Calculated properties

r²SCAN gives ordered NaCaAs0.75P0.25 in P-43m, No. 215 a density of 2.593 g/cm³, a mean nearest-neighbour (NN) spacing of 2.961 angstrom, a cell parameter a of 6.878 angstrom, a P–neighbour distance averaged over the 8 closest atoms of 2.959 angstrom and an As–neighbour distance averaged over the 8 closest atoms of 2.985 angstrom.
r²SCAN predicts that Cu4AgAl5 in P4/mmm, No. 123 has a density of 6.006 g/cm³, a mean nearest-neighbour (NN) spacing of 2.603 angstrom, a cell parameter a of 2.816 angstrom, a c-axis lattice parameter of 17.33 angstrom and a mean distance between the copper site and the 8 closest atoms of 2.582 angstrom.
r²SCAN predicts that Ti2Ru3In in P4/mmm, No. 123 has a density of 9.428 g/cm³, a mean nearest-neighbour (NN) spacing of 2.654 angstrom, a cell parameter a of 3.097 angstrom, a c-axis lattice parameter of 9.435 angstrom and a mean distance between the titanium site and the 8 closest atoms of 2.646 angstrom.
r²SCAN predicts that In3GaSb4 in Pm has a density of 5.567 g/cm³, a mean nearest-neighbour (NN) spacing of 2.752 angstrom, a cell parameter a of 7.497 angstrom, a unit-cell parameter b of 4.545 angstrom, a c-axis lattice parameter of 7.890 angstrom and a conventional unit cell angle β of 90.01 deg.
r2SCAN+D3(BJ) predicts that ordered AgBr0.5I1.25Cl0.25 in Cm, No. 8 has a density of 5.587 g/cm³, a mean nearest-neighbour (NN) spacing of 2.662 angstrom, a cell parameter a of 14.31 angstrom, a unit-cell parameter b of 7.881 angstrom, a c-axis lattice parameter of 7.651 angstrom and a conventional unit cell angle β of 119.6 deg.
r²SCAN gives KIrTe2 in P-3m1 a density of 7.149 g/cm³, a mean nearest-neighbour (NN) spacing of 2.901 angstrom, a cell parameter a of 4.110 angstrom, a c-axis lattice parameter of 7.724 angstrom and a mean distance between the potassium site and the 8 closest atoms of 3.590 angstrom.
r²SCAN predicts that Ta3NbAsBi3 in Cm, No. 8 has a density of 12.90 g/cm³, a mean nearest-neighbour (NN) spacing of 2.698 angstrom, a cell parameter a of 12.95 angstrom, a unit-cell parameter b of 3.683 angstrom, a c-axis lattice parameter of 7.537 angstrom and a conventional unit cell angle β of 106.7 deg.
r²SCAN gives PtNiSi in P42/mmc, No. 131 a density of 11.19 g/cm³, a mean nearest-neighbour (NN) spacing of 2.390 angstrom, a cell parameter a of 3.795 angstrom, a c-axis lattice parameter of 5.812 angstrom and a mean distance between the platinum site and the 4 closest atoms of 2.390 angstrom.